Calculated properties

HSE06 hybrid DFT run on TaZrC₂ [Pmmn] finished: density of states within about 0.2 eV of the Fermi level = 0.221 states/eV per atom
DD-RSH-CAM run on MgHg2Te3 [Imm2], at 2 GPa finished: theoretical band gap = 1.31 eV
mBJ run on K3SbTe4 [I-43m] finished: theoretical smallest direct gap = 0.931 eV
DFT (PBEsol) run on NbV₂Si [Ama2] finished: formation energy = -0.43 eV/atom
r2SCAN meta-GGA run on 3R β-CuCNS [R3m] finished: static dielectric constant = 5.3
r2SCAN meta-GGA run on Ir₅LiAl₄ [P4/mmm] finished: density of states within about 0.2 eV of the Fermi level = 0.238 states/eV per atom
vdW-DF3-opt1 run on Ta₃Tl [P4/mmm], at 3 GPa finished: density of states within about 0.2 eV of the Fermi level = 0.522 states/eV per atom, mean Fermi velocity = 3.669 10⁵ m/s
r2SCAN meta-GGA run on TiCr₃N₄ [Pm-3m] (remark: not the ground state) finished: volume = 9.2 Å³/atom
r²SCAN+rVV10 run on Zn2Si2P3Sb [C2], on the lattice of Cd2Si2P3Sb finished: theoretical smallest direct gap = 0.998 eV
HSE06 hybrid DFT run on Ag₂CdTiSe₂Te₂ [Fmm2] (remark: doubtful) finished: electron effective mass = 0.83 m_e
MACE-MPA-0 (machine-learned potential) run on IrCu2Al [F-43m] (remark: without LO-TO splitting) finished: highest zone-center phonon = 285 cm-1
r2SCAN meta-GGA run on Mg₂La₂Au₂Si₃Ge [C2] finished: density of states within about 0.2 eV of the Fermi level = 0.342 states/eV per atom
HSE06 hybrid DFT run on Cu3Sc3SiSe8 [P-4] finished: theoretical smallest direct gap = 2.531 eV
DFT (PBEsol) run on CsRbH₄N₂ [Pm], biaxially strained by +3% in the (001) plane finished: lowest optical phonon at the zone centre (negative if imaginary) = 38.86 cm⁻¹, mean electronic relative permittivity = 2.885, long-wavelength refractive index (mean over directions) = 1.698
DFT (PBEsol) run on Sr₂RuGa [R3m], at 4.5 GPa finished: volume = 27.3 Å³/atom
DFT (PBEsol) run on Sc₃CoAl₃Ge₂ [P-62m] finished: density of states within about 0.2 eV of the Fermi level = 0.316 states/eV per atom, shear modulus (Hill average) = 84.61 GPa, Young's modulus (Hill average) = 201.9 GPa, elastic constant C11 = 205.1 GPa, elastic constant C12 = 52.34 GPa, elastic constant C13 = 67.69 GPa